We ran MACE-MPA-0 (machine-learned potential) on Mg₂CdZn₃O₆ (No. 156) and found that its single-crystal elastic constant C44 is 56.10 GPa, its Poisson's ratio (Voigt–Reuss–Hill average) is 0.319, its longitudinal sound speed in the polycrystalline material is 6.399 km s⁻¹, its speed of sound (shear waves, polycrystal) is 3.298 km s⁻¹ and its Debye temperature ΘD from the average sound velocity is 501.6 K.

When ZrTa3Nb4 (P4/mmm) is calculated with PET-OMat-S (machine-learned potential), the single-crystal elastic constant C44 is 11.25 GPa, the Poisson's ratio (Voigt–Reuss–Hill average) is 0.450, the longitudinal sound speed in the polycrystalline material is 3.995 km s⁻¹, the speed of sound (shear waves, polycrystal) is 1.210 km s⁻¹ and the Debye temperature ΘD from the average sound velocity is 154.6 K.

When RbLiCaTe2 (I-4m2) is calculated with PET-OMAD-S (machine-learned potential), the single-crystal elastic constant C44 is 2.08 GPa and the Poisson's ratio (Voigt–Reuss–Hill average) is 0.335.

When Zn2RuGa3 (R-3m) is calculated with PET-OMat-S (machine-learned potential), the single-crystal elastic constant C44 is 54.64 GPa, the Poisson's ratio (Voigt–Reuss–Hill average) is 0.370, the longitudinal sound speed in the polycrystalline material is 4.103 km s⁻¹, the speed of sound (shear waves, polycrystal) is 1.863 km s⁻¹ and the Debye temperature ΘD from the average sound velocity is 247.3 K.

We ran GGA-PBEsol on SnHgS₂ (No. 164) and found that its single-crystal elastic constant C44 is 5.54 GPa, its Poisson's ratio (Voigt–Reuss–Hill average) is 0.255, its longitudinal sound speed in the polycrystalline material is 2.597 km s⁻¹, its speed of sound (shear waves, polycrystal) is 1.489 km s⁻¹ and its Debye temperature ΘD from the average sound velocity is 168.2 K.

We ran PET-OMat-S (machine-learned potential) on ordered MnS₀.₂₅Te₀.₇₅ (No. 160) (remark: not the ground state) and found that its single-crystal elastic constant C44 is 7.83 GPa, its Poisson's ratio (Voigt–Reuss–Hill average) is 0.347, its longitudinal sound speed in the polycrystalline material is 3.018 km s⁻¹, its speed of sound (shear waves, polycrystal) is 1.459 km s⁻¹ and its Debye temperature ΘD from the average sound velocity is 158.4 K.

When Al₄BAs₃P₂ (No. 160) is calculated with PET-OMat-S (machine-learned potential), the single-crystal elastic constant C44 is 41.71 GPa, the Poisson's ratio (Voigt–Reuss–Hill average) is 0.254, the estimated Vickers hardness (empirical correlation) is 7.037 GPa, the longitudinal sound speed in the polycrystalline material is 6.573 km s⁻¹, the speed of sound (shear waves, polycrystal) is 3.776 km s⁻¹ and the Debye temperature ΘD from the average sound velocity is 455.5 K.

We ran HSE on LaAgO (No. 129) and found that its single-crystal elastic constant C44 is 13.45 GPa, its Poisson's ratio (Voigt–Reuss–Hill average) is 0.314, its longitudinal sound speed in the polycrystalline material is 3.683 km s⁻¹, its speed of sound (shear waves, polycrystal) is 1.919 km s⁻¹ and its Debye temperature ΘD from the average sound velocity is 229.1 K.

When GaAl₅PAs₅ (No. 156) is calculated with PET-OMAD-S (machine-learned potential), the single-crystal elastic constant C44 is 29.55 GPa, the Poisson's ratio (Voigt–Reuss–Hill average) is 0.282, the estimated Vickers hardness (empirical correlation) is 5.404 GPa, the longitudinal sound speed in the polycrystalline material is 5.595 km s⁻¹, the speed of sound (shear waves, polycrystal) is 3.084 km s⁻¹ and the Debye temperature ΘD from the average sound velocity is 362.8 K.

When Ca₃GeO₅ (No. 215) is calculated with HSE12, the single-crystal elastic constant C44 is 45.97 GPa, the Poisson's ratio (Voigt–Reuss–Hill average) is 0.360, the longitudinal sound speed in the polycrystalline material is 6.486 km s⁻¹, the speed of sound (shear waves, polycrystal) is 3.036 km s⁻¹ and the Debye temperature ΘD from the average sound velocity is 419.2 K.

When LiAgB₂O₄ (No. 82) is calculated with MACE-MPA-0 (machine-learned potential), the single-crystal elastic constant C44 is 70.88 GPa, the Poisson's ratio (Voigt–Reuss–Hill average) is 0.316, the longitudinal sound speed in the polycrystalline material is 7.703 km s⁻¹, the speed of sound (shear waves, polycrystal) is 3.999 km s⁻¹ and the Debye temperature ΘD from the average sound velocity is 644.0 K.

We ran HSEsol on CuMgAs (P63mc) and found that its single-crystal elastic constant C44 is 11.48 GPa and its Poisson's ratio (Voigt–Reuss–Hill average) is 0.302.

We ran PET-OMAD-S (machine-learned potential) on PdAl₂Se₄ (No. 111) and found that its single-crystal elastic constant C44 is 13.39 GPa and its Poisson's ratio (Voigt–Reuss–Hill average) is 0.357.

When Sn₂PtSe₆ (No. 164) is calculated with rev-vdW-DF2, the single-crystal elastic constant C44 is 11.99 GPa and the Poisson's ratio (Voigt–Reuss–Hill average) is 0.281.

We ran GGA-PBEsol on Zn6TiO8 (Fm-3m) and found that its single-crystal elastic constant C44 is 67.40 GPa, its Poisson's ratio (Voigt–Reuss–Hill average) is 0.344, its longitudinal sound speed in the polycrystalline material is 6.206 km s⁻¹, its speed of sound (shear waves, polycrystal) is 3.024 km s⁻¹ and its Debye temperature ΘD from the average sound velocity is 464.2 K.

When MgZn₅S₃Te₃ (No. 156) is calculated with GGA-PBEsol, the single-crystal elastic constant C44 is 18.17 GPa, the Poisson's ratio (Voigt–Reuss–Hill average) is 0.317, the longitudinal sound speed in the polycrystalline material is 4.272 km s⁻¹, the speed of sound (shear waves, polycrystal) is 2.211 km s⁻¹ and the Debye temperature ΘD from the average sound velocity is 255.2 K.